Calculated properties

We ran GGA-PBEsol on HfZr2GeO8 [Pm] and found that its atomic volume is 19.4 Å³ per atom.